DFT results

Task: estimate the rev-vdW-DF2 result for a free-standing 2D crystal of MoSSe (bilayer, 0° twist, S atop Mo).
Answer: calculated direct band gap 1.061 eV

Task: estimate the HSE06@PBE result for a free-standing 2D crystal of BiSbSnTe₄ (two monolayers stacked with a 180° twist, tellurium above deeper-lying tellurium).
Answer: calculated direct band gap 0.735 eV

Task: estimate the GLLB-SC result for a sheet of MoSe2 (two layers, turned 180°, Se over Mo).
Answer: calculated direct band gap 1.982 eV

Q: What does HSE06@PBE give for a free-standing 2D crystal of hafnium disulfide (HfS₂)?
A: The calculated direct band gap is 3.159 eV.

Task: estimate the HSEsol result for a sheet of PtSe2 (two layers, turned 180°, Se over Se).
Answer: calculated direct band gap 1.592 eV

Q: What does PBE+D3 give for a sheet of InTe (two layers, turned 180°, Te over Te)?
A: The calculated direct band gap is 1.300 eV.

Task: estimate the DFT-PBEsol result for a free-standing 2D crystal of SeTeW (bilayer, one layer rotated by 180°, Te at the hollow site).
Answer: calculated direct band gap 0.986 eV

Q: What does r2SCAN+D3(BJ) give for a free-standing 2D crystal of BiSSbTe₂ (180°-twisted bilayer, Te-on-Te stacking) (remark: doubtful)?
A: The calculated direct band gap is 0.801 eV.

Q: What does DFT-PBEsol give for a free-standing 2D crystal of CdSc₂Se₄ (2L, parallel orientation, Se eclipsing Se)?
A: The calculated direct band gap is 1.333 eV.

Q: What does rev-vdW-DF2 give for a free-standing 2D crystal of molybdenum ditelluride (MoTe₂)?
A: The calculated direct band gap is 1.097 eV.

Q: What does vdW-DF-cx give for a sheet of MoS2 (two layers, turned 180°, S over S)?
A: The calculated direct band gap is 1.796 eV.

Task: estimate the DFT-r2SCAN result for a free-standing 2D crystal of AsBrZr (bilayer, 0° twist, As atop Br).
Answer: calculated direct band gap 1.392 eV

Q: What does PBE+D3(BJ) give for a free-standing 2D crystal of PtSSe (bilayer, one layer rotated by 180°, Se directly above S)?
A: The calculated direct band gap is 1.032 eV.

Task: estimate the DFT-HSE06 result for a free-standing 2D crystal of tin disulfide (SnS₂) (bilayer, one layer rotated by 180°, S directly above Sn).
Answer: calculated direct band gap 2.525 eV

Task: estimate the HSE06@PBE result for a free-standing 2D crystal of Bi₂Se₂Te (bilayer, 0° twist, Se atop Bi).
Answer: calculated direct band gap 1.339 eV

Task: estimate the HSE06@PBE result for a free-standing 2D crystal of bismuth telluride (Bi₂Te₃) (bilayer, 0° twist, Te over deeper-lying Te).
Answer: calculated direct band gap 0.869 eV